Computed values

## Pt$_{5}$CrAs (space group P4/mmm), neutral Pt vacancy (12-fold site), periodic cell with 28 atoms
PBEsol results
average DOS within approximately ±0.4 eV of the Fermi level: 0.786 states/eV per atom
electron spin polarization in an energy window around E$_{F}$: 62.52 %
M$_{tot}$ per cell: 12.13 μB
maximum spin magnetic moment on a single atom: 2.815 μB

## Ta4Mo3 (space group R3m), (11-20) surface, 9.1 Å film
EAM (force field) results
surface energy per unit area: 2.1 J/m^2

## Ru$_{3}$NbTa$_{2}$ (space group P4/mmm), Mn incorporated on the Nb sublattice, 1 out of 4
r2SCAN results
unit-cell edge length a: 3.060 Å
unit-cell edge length c: 10.03 Å
average bond length at the dopant site (14 nearest neighbors): 2.917 Å
relative change in volume per atom: -1.772 %

## (1 0 1) Ir$_{3}$Hf$_{2}$Mg surface (space group P4/mmm), film 12.0 angstroms in thickness
r2SCAN results
mean distance to the closest neighbouring atom: 2.667 Å
geometric slab thickness excluding atomic radii: 10.86 Å
closest atom–atom distance: 2.541 Å

## (0 0 1) Cs$_{2}$Po$_{5}$ surface (space group C2/m), film 15.9 angstroms in thickness
r2SCAN results
surface energy per unit area: 0.2 J/m^2

## Ni$_{4}$Pt (space group I4/m)
r2SCAN results
average DOS within approximately ±0.2 eV of the Fermi level: 1.162 states/eV per atom
electron spin polarization in an energy window around E$_{F}$: -74.10 %
maximum spin magnetic moment on a single atom: 0.831 μB

## (1 0 0) NiPt$_{3}$ surface (space group I4/mmm), film 7.7 angstroms in thickness
MEAM (force field) results
surface energy per unit area: 2.2 J/m^2

## Y$_{2}$Ba$_{2}$Ge$_{2}$O (space group I4/mmm)
PBEsol results
E$_{f}$: -1.4 eV/atom